Calculated properties

* Hf3NbFe8 in R3m, rhombohedral: r2SCAN net magnetization 1.01 T, degree of spin polarisation at the Fermi energy 0.0 %
* ZrTi5Pd6 in Cmmm, orthorhombic: r2SCAN net magnetization 0.013 T, degree of spin polarisation at the Fermi energy -2 %
* Tl2PbNp3O12 in R-3m: r2SCAN net magnetization 0.038 T, degree of spin polarisation at the Fermi energy 100 %
* K4Pa3PuTe8 in R-3m: r²SCAN+rVV10 net magnetization 0.22 T, degree of spin polarisation at the Fermi energy 100 %
* Sc2ZnAl3 in R-3m: r2SCAN net magnetization 0.047 T, degree of spin polarisation at the Fermi energy 8 %
* Cs3Sr(BO3)2 in P-3m1, trigonal: r2SCAN net magnetization 0.050 T, degree of spin polarisation at the Fermi energy -100 %
* La5Zn2Sb in I4/mcm, tetragonal: r2SCAN net magnetization 0.030 T, degree of spin polarisation at the Fermi energy -9 %
* CsAgIrF6 in C2, monoclinic: r2SCAN net magnetization 0.061 T
* K2BaPuF8 in I-4m2, tetragonal: r²SCAN+U net magnetization 0.22 T
* Ba2Sr2In2N in I4_1/amd, tetragonal: r2SCAN net magnetization 0.032 T, degree of spin polarisation at the Fermi energy -61 %
* Ba3ScTi2O9 in P-3m1, trigonal: r2SCAN net magnetization 0.058 T, degree of spin polarisation at the Fermi energy -96 %
* Ca2MgPtO6 in P2_1/c, monoclinic: r2SCAN net magnetization 0.20 T, degree of spin polarisation at the Fermi energy -88 %